Simulation summary

compound  space group  case  theory  result
C2 Ti1 Zr1  P4/mmm  cell parameters taken from TiTaC2  PBE  average nearest-neighbor distance 2.200 Å; average Zr-site bond length (6 nearest neighbors) 2.205 Å
Sb2 Te3  -  sheet, both in-plane lattice constants changed by -1%  PBE  average nearest-neighbor distance 3.042 Å; geometric thickness (center to center of the outermost atoms) 7.483 Å; minimum first-shell coordination distance d_min of Sb 3.007 Å; longest Sb bond length in the first coordination shell 3.185 Å
Cr1 I1 P1  P-6m2  cell parameters taken from MoPI  rev-vdW-DF2  average nearest-neighbor distance 2.508 Å; average Cr-site bond length (6 nearest neighbors) 2.508 Å
WMo3S6Se2  P3m1  +4.5% biaxial strain in the (0001) plane, other dimensions held  PBE+D3(BJ)  average nearest-neighbor distance 2.458 Å; minimum first-shell coordination distance d_min of S 2.432 Å; longest S bond length in the first coordination shell 2.448 Å
Mo1 Te4 W1  -  sheet  PBEsol  average nearest-neighbor distance 2.708 Å; geometric thickness (center to center of the outermost atoms) 3.617 Å; cell length a 3.495 Å; b 6.053 Å; average Te-site bond length (3 nearest neighbors) 2.710 Å
Hf3 S6 Se2 Sn1  -  sheet, both in-plane lattice constants changed by +1.5%  PBEsol  average nearest-neighbor distance 2.575 Å; geometric thickness (center to center of the outermost atoms) 3.237 Å; minimum first-shell coordination distance d_min of Hf 2.543 Å; longest Hf bond length in the first coordination shell 2.686 Å
27R-SiC  -  (0001) biaxial strain, ε∥ = +3%, ε⊥ = 0  r²SCAN  average nearest-neighbor distance 1.902 Å; minimum first-shell coordination distance d_min of C 1.898 Å; longest C bond length in the first coordination shell 1.932 Å
Rh3 Ru7  P-6m2  strained +3% in shear between [1-100] and [0001]  PBEsol  average nearest-neighbor distance 2.601 Å; minimum first-shell coordination distance d_min of Ru 2.582 Å; longest Ru bond length in the first coordination shell 2.693 Å
Ga5 Sb1 Se9  -  sheet  PBEsol  average nearest-neighbor distance 2.477 Å; geometric thickness (center to center of the outermost atoms) 7.495 Å; cell length a 3.746 Å; b 19.27 Å; average Ga-site bond length (6 nearest neighbors) 2.712 Å
CuPt-ordered InGaP2  -  (10-10) biaxial strain, ε∥ = -3.6%, ε⊥ = 0  PBE  average nearest-neighbor distance 2.371 Å; minimum first-shell coordination distance d_min of Ga 2.315 Å; longest Ga bond length in the first coordination shell 2.417 Å
Li2 Pb1 Sn1  P4/mmm  +3% strain along [110], no Poisson relaxation  PBE  average nearest-neighbor distance 3.068 Å; minimum first-shell coordination distance d_min of Pb 3.068 Å; longest Pb bond length in the first coordination shell 3.068 Å
La1 Na1 O6 Zr2  Pmma  (010) biaxial strain, ε∥ = +3.6%, ε⊥ = 0  r²SCAN  average nearest-neighbor distance 2.187 Å; minimum first-shell coordination distance d_min of O 2.044 Å; longest O bond length in the first coordination shell 2.450 Å
Hf2 N6 Ti3 Zr1  Cm  (001) biaxial strain, ε∥ = +2%, ε⊥ = 0  PBEsol  average nearest-neighbor distance 2.152 Å; minimum first-shell coordination distance d_min of Ti 2.075 Å; longest Ti bond length in the first coordination shell 2.377 Å
gamma-Si3N4  Fd-3m  +1.6% biaxial strain in the (110) plane, other dimensions held  r²SCAN  average nearest-neighbor distance 1.821 Å; minimum first-shell coordination distance d_min of Si 1.786 Å; longest Si bond length in the first coordination shell 1.905 Å
Al6 Te7  P21/m  cell parameters taken from Al6Se7  PBEsol  average nearest-neighbor distance 2.630 Å; first-shell ⟨d⟩ at the Te site 2.670 Å
Si1 W2  I4/mcm  cell parameters taken from Ta2Si  PBEsol  average nearest-neighbor distance 2.598 Å; average W-site bond length (15 nearest neighbors) 3.006 Å